Computed values

At the r2SCAN meta-GGA level, interstitial H near the a-ZrO2/a-Al2O3 interface (3.3 Å into the amorphous ZrO2 from interface 1, bonded to 1 O at charge +1, bonded to 2 Zr at charge -1) (remark: one site in one model; shallow levels aren't counted) shows a stable charge state q at EF = EV (amorphous ZrO2) of 1 e and an equilibrium charge state at EF = EC in a-ZrO2 of -1 e.